First-principles data

formula & symmetry & method & result \\
\hline
Co2NiGe2 & Pmma & DFT-r2SCAN & Bader partial charge averaged over Co sites -0.12 e; Bader partial charge averaged over Ni sites -0.08 e; Bader partial charge averaged over Ge sites 0.16 e \\
As3GeNi4Sr2 & P-4m2 & DFT-r2SCAN & C11 169 GPa; C12 52.8 GPa; C13 73.6 GPa; C33 153 GPa; C44 60.1 GPa; C66 38.1 GPa \\
thallium manganese zirconium fluoride (TlMnZrF7) & Cmcm & r²SCAN+U & V_zz(Zr) 2.75 ×10²¹ V/m²; Zr quadrupolar asymmetry parameter η_Q 0.25; magnitude of e²qQ/h at the Zr site 11.7 MHz; highest-frequency Zr NQR line 3.47 MHz \\
sodium gallium neptunium sulfide (Na3GaNp3S8) & R-3m & DFT-r2SCAN & magnetisation μ_0M 0.35 T; spin polarisation P(E_F) 100 % \\